Simulation summary

GGA-PBEsol predicts that the (11-20) surface of MgTiN2 [R-3m] (13.5 Å film) has an ionization energy of 4.1 eV.